S diffusion along the Σ7 (321)[-111] symmetric tilt grain boundary in fcc Cu by RPBE (remark: the same calculation in r2SCAN missed its lab check) => activation energy for migration of the S–vacancy pair on Cu sites along [-111] 0.79 eV, activation energy for migration of the S–vacancy pair on Cu sites along [1-45] 0.79 eV
diffusive transport of sulfur along the Cu(111)/TiN(111) coincidence interface (TiN terminated by N), 4:3 supercell match, relative rotation 30°, with the strain (-2.4% and -2.4%) applied to TiN by RPBE (remark: the same calculation in r2SCAN missed its lab check; an idealized interface) => activation energy for migration of the S–vacancy pair on Cu sites along [-101] 0.13 eV, activation energy for migration of the S–vacancy pair on Cu sites along [1-21] 0.13 eV